Computed values

Sc4RhPd3 (space group P4/mmm), (110) surface, 4.5 Å film | r2SCAN+SOC (remark: doubtful: it includes the strain energy of another functional's geometry) | E_surf 1.3 J/m^2
(100) MoPtNi2 surface (space group I-4m2, No. 119), t_film = 7.3 Å | r2SCAN+rVV10 | E_surf 3.1 J/m^2
Sc3VRu4 (space group R-3m, No. 166), titanium at the vanadium position, 1/4 substitution | DFT-r2SCAN | DOS near E_F (about ±0.4 eV) 0.615 states/eV per atom
Ir4As4TeSe3 (space group R3) | vdW-DF2 | cell volume per atom 21 Å³/atom
Nb5Ni4P4 (space group P-1, No. 2), cobalt at the nickel position, 1/8 substitution | DFT-r2SCAN | substitution energy 0.4 eV
(001) Fe3Si4 surface (space group C2/m, No. 12), t_film = 13.3 Å | DFT-r2SCAN (remark: doubtful: it includes the strain energy of another functional's geometry) | E_surf 1.6 J/m^2
FeNi6Ge (space group P4/mmm, No. 123), neutral germanium vacancy, 32-atom simulation cell | rev-vdW-DF2 | DOS near E_F (about ±0.4 eV) 0.924 states/eV per atom | spin polarization P close to the Fermi level -35.45 % | net spin magnetic moment per cell 21.83 Bohr magnetons | highest spin moment of any atom 2.826 Bohr magnetons
HgZn2SSe2 (space group Imm2, No. 44), iodine at the selenium position (next to 2 Hg and 2 Zn), 1/10 substitution | DFT-HSE06 (remark: doubtful: it includes the strain energy of another functional's geometry) | substitution energy 1.5 eV
V14MoIr (space group P4/mmm, No. 123), neutral vanadium vacancy (site 5 of 5), 32-atom simulation cell | SOGGA | DOS near E_F (about ±0.4 eV) 1.299 states/eV per atom
(10-10) La2RuCo3 surface (space group P63/mmc, No. 194), t_film = 4.4 Å | DFT-HSE06 | theoretical electronic band gap 0.0 eV
TaW3SSe7 (space group Pm, No. 6), neutral selenium vacancy (site 2 of 7), 24-atom simulation cell, with respect to the elemental phases | r2SCAN+rVV10 | formation enthalpy 3.2 eV
moissanite-6H (SiC), fluorine at the carbon position (site 1 of 3), 1/24 substitution | DFT-HSE06 (remark: doubtful) | net spin magnetic moment per cell 0.500 Bohr magnetons | highest spin moment of any atom 0.007 Bohr magnetons